With PBE0-D3(BJ)/SMD//B3LYP-D4, we obtain for the aqueous cleavage of the Si-N bond of Si(CH3)(OH)2-NHSiH3 (a cluster model of SiCN) by F⁻ with NH4⁺ (3 further explicit waters, etchant at 1 mol/L, its parts already together, associative path) (remark: this method missed its lab check) a Gibbs energy of the reactant complex relative to the separated reactants (25 °C) of 13.2 kJ/mol, a Gibbs energy of the first transition state relative to the separated reactants (Si-F forms, 25 °C) of 60.4 kJ/mol, a Gibbs energy of the first intermediate relative to the separated reactants (adduct, 25 °C) of 45.2 kJ/mol, a Gibbs energy of the second transition state relative to the separated reactants (H transfer, 25 °C) of 56.9 kJ/mol, a Gibbs energy of the second intermediate relative to the separated reactants (adduct, 25 °C) of 35.5 kJ/mol and a Gibbs energy of the third transition state relative to the separated reactants (Si-N breaks, 25 °C) of 36.8 kJ/mol.